Calculated properties

Sb2(SO4)3 (space group P21/c), Sn on Sb's site, site 4e at 0.12 0.2 0.44, in the growth that favours it most / r²SCAN with HSE06 band edges / E_form (E_F at midgap): 0.10 eV
cubic HfO2(111)/cubic SiC2N4(111) junction / r²SCAN+rVV10 / work of separation (WoS): 0.80 J m⁻²
FeRu4Ir4 (space group I4/mmm), 193Ir Mössbauer spectrum / r²SCAN / Ir quadrupole splitting: 0.53 mm/s / principal component of the electric field gradient at the iridium site: 3.40 ×10²¹ V/m² / Ir quadrupolar asymmetry parameter η_Q: 0.31
rhombohedral PuNF (space group R-3m) / r²SCAN / ΔE_f: -2.64 eV per atom